Simulation summary

Within PBEsol on HSE06 geometries, a titanium–oxygen defect pair (Ti_Hf–O_i) in monoclinic HfO2 (charge +1, spin 1/2, about C1 symmetry, nucleus: O with 2 Hf at 2.05 to 2.07 Å and 1 Ti at 2.08 Å, 3.19 Å from the atom with the most spin) (remark: the sign means little, as η is near 1) is found to have a quadrupole coupling eQVzz/h of ¹⁷O of 1.57 MHz.

Within r²SCAN on HSE06 geometries, ruthenium on the tin site in rutile SnO2 (space group P4_2/mnm, #136) (charge +1, spin 3/2, about D2h symmetry, nucleus: O with 3 Sn at 2.05 to 2.07 Å, 3.62 Å from the atom with the most spin, mean of 4 alike) is found to have a quadrupole coupling eQVzz/h of ¹⁷O of 6.49 MHz and a net spin on the atom (in its Voronoi cell) of 0.002 electrons.

A lanthanum–titanium defect pair (La_Zr–Ti_Hf) in ordered Hf0.5Zr0.5O2 (space group Pc, #7) (polar orthorhombic phase, Hf and Zr in alternate (001) planes, charge 0, spin 1/2, about C1 symmetry, nucleus: O with 1 Ti at 1.92 Å, 1 O at 2.13 Å, 1 Zr at 2.13 Å and 1 La at 2.39 Å, 2.13 Å from the atom with the most spin) was studied in r²SCAN on HSE06 geometries (remark: a lower, rearranged state exists), where its quadrupole coupling eQVzz/h of ¹⁷O equals -5.86 MHz and its net spin on the atom (in its Voronoi cell) equals 0.388 electrons.

Iron on the germanium site in rutile GeO2 (charge +1, spin 3/2, about D2h symmetry, nucleus: O with 1 Fe at 1.84 Å and 2 Ge at 1.90 to 1.97 Å, 1.84 Å from the atom with the most spin, mean of 4 alike) was studied in r²SCAN on HSE06 geometries, where its quadrupole coupling eQVzz/h of ¹⁷O equals 7.13 MHz and its net spin on the atom (in its Voronoi cell) equals 0.086 electrons.

A zinc–vacancy defect pair (Zn_Ga–V_O) in β-Ga2O3 (space group C2/m, #12) (charge 0, spin 1/2, on the O site with 3 Ga at a mean 1.91 Å and the Ga site with 6 O at a mean 2.00 Å, about C1 symmetry, nucleus: O with 4 Ga at 1.88 to 2.07 Å, 1.88 Å from the atom with the most spin) was studied in r²SCAN on HSE06 geometries (remark: this charge is never the stable one), where its quadrupole coupling eQVzz/h of ¹⁷O equals -2.44 MHz and its net spin on the atom (in its Voronoi cell) equals 0.040 electrons.

S on O's site next to a vacancy of Si in α-quartz SiO2 (space group P3221) (charge -1, spin 1/2, about C1 symmetry, nucleus: O with 1 S at 1.63 Å and 1 Si at 1.65 Å, 1.63 Å from the atom with the most spin) was studied in r²SCAN on HSE06 geometries (remark: this charge is never the stable one), where its quadrupole coupling eQVzz/h of ¹⁷O equals -9.86 MHz and its net spin on the atom (in its Voronoi cell) equals 0.074 electrons.

Within hybrid DFT (HSE06), platinum on the aluminum site in corundum (Al2O3) (charge 0, spin 1/2, about C1 symmetry, nucleus: O with 4 Al at 1.82 to 2.01 Å, 4.26 Å from the atom with the most spin) (remark: the sign means little, as η is near 1) is found to have a quadrupole coupling eQVzz/h of ¹⁷O of 2.17 MHz and a field-gradient asymmetry η of 0.96.

Within DD-PBE0 on HSE06 geometries, an oxygen divacancy (V_O–V_O) in tetragonal O4 Si1 Zr1 (space group I4_1/amd, #141) (charge -3, spin 1/2, about C1 symmetry, nucleus: O with 1 Si at 1.70 Å and 2 Zr at 2.10 to 2.20 Å, 3.8 Å from the atom with the most spin) (remark: the sign means little, as η is near 1) is found to have a quadrupole coupling eQVzz/h of ¹⁷O of -2.52 MHz.

Within r²SCAN on HSE06 geometries, N on O's site next to Na on Mg's site in MgO (space group Fm-3m) (charge +3, spin 1/2, about C1 symmetry, nucleus: O with 6 Mg at 1.88 to 2.21 Å, 3.13 Å from the atom with the most spin) is found to have a quadrupole coupling eQVzz/h of ¹⁷O of 0.77 MHz and a net spin on the atom (in its Voronoi cell) of 0.005 electrons.

Within r²SCAN on HSE06 geometries, vanadium on the zirconium site in monoclinic ZrO2 (space group P2_1/c, #14) (charge -2, spin 3/2, about C1 symmetry, nucleus: O with 3 Zr at 2.10 to 2.23 Å and 1 V at 2.26 Å, 2.26 Å from the atom with the most spin) is found to have a quadrupole coupling eQVzz/h of ¹⁷O of 0.43 MHz and a net spin on the atom (in its Voronoi cell) of 0.033 electrons.

Within r²SCAN on HSE06 geometries, a tungsten–zinc defect pair (W_In–Zn_Ga) in monoclinic Ga1 In1 O4 Zn1 (space group P2/m, #10) (Ga and Zn ordered in rows, charge +1, spin 1/2, on the In site with 6 O at a mean 2.19 Å, about C1 symmetry, nucleus: O with 1 W at 1.99 Å, 1 Zn at 2.07 Å and 2 In at 2.23 Å, 1.99 Å from the atom with the most spin) is found to have a quadrupole coupling eQVzz/h of ¹⁷O of 1.14 MHz and a net spin on the atom (in its Voronoi cell) of 0.045 electrons.

A nitrogen–zinc defect pair (N_O–Zn_In) in bixbyite In2O3 (charge +1, spin 1/2, on the In site with 6 O at a mean 2.19 Å, about C1 symmetry, nucleus: O with 1 Zn at 2.02 Å and 3 In at 2.13 to 2.24 Å, 3.16 Å from the atom with the most spin) was studied in r²SCAN on HSE06 geometries, where its quadrupole coupling eQVzz/h of ¹⁷O equals -1.97 MHz and its net spin on the atom (in its Voronoi cell) equals 0.024 electrons.

Rhodium on the titanium site in rutile (TiO2) (charge +1, spin 1, about Cs symmetry, nucleus: O with 3 Ti at 1.93 to 1.97 Å, 4.02 Å from the atom with the most spin, mean of 4 alike) was studied in r²SCAN on HSE06 geometries, where its quadrupole coupling eQVzz/h of ¹⁷O equals 1.36 MHz and its net spin on the atom (in its Voronoi cell) equals 0.010 electrons.

Within r²SCAN on HSE06 geometries, a hafnium–vacancy defect pair (Hf_La–V_La) in hexagonal La2O3 (charge +1, spin 1/2, about C1 symmetry, nucleus: O with 1 O at 1.33 Å and 5 La at 2.75 to 2.95 Å, 1.33 Å from the atom with the most spin) (remark: a lower, rearranged state exists; the sign means little, as η is near 1) is found to have a quadrupole coupling eQVzz/h of ¹⁷O of -13.7 MHz.

Within r²SCAN on HSE06 geometries, Re on Ti's site in tetragonal SrTiO3 (space group I4/mcm) (charge +2, spin 1/2, about C1 symmetry, nucleus: O with 1 Re at 1.96 Å, 1 Ti at 1.99 Å and 2 Sr at 2.73 to 2.80 Å, 1.96 Å from the atom with the most spin) (remark: some of the distortion may be the host's own) is found to have a quadrupole coupling eQVzz/h of ¹⁷O of -2.75 MHz and a net spin on the atom (in its Voronoi cell) of 0.058 electrons.

Ag on Zn's site next to Si on Zn's site in wurtzite ZnO (space group P63mc) (charge +2, spin 1/2, about C1 symmetry, nucleus: O with 3 Zn at 1.93 to 2.02 Å and 1 Ag at 2.09 Å, 2.09 Å from the atom with the most spin) was studied in r²SCAN on HSE06 geometries, where its quadrupole coupling eQVzz/h of ¹⁷O equals -1.42 MHz and its net spin on the atom (in its Voronoi cell) equals 0.117 electrons.

P on Si's site next to Ti on Hf's site in HfSiO4 (space group I41/amd) (charge 0, spin 1/2, about C2v symmetry, nucleus: O with 1 Si at 1.62 Å, 1 Hf at 2.10 Å and 1 Ti at 2.14 Å, 2.14 Å from the atom with the most spin, mean of 2 alike) was studied in PBEsol on HSE06 geometries (remark: the sign means little, as η is near 1), where its quadrupole coupling eQVzz/h of ¹⁷O equals -2.47 MHz.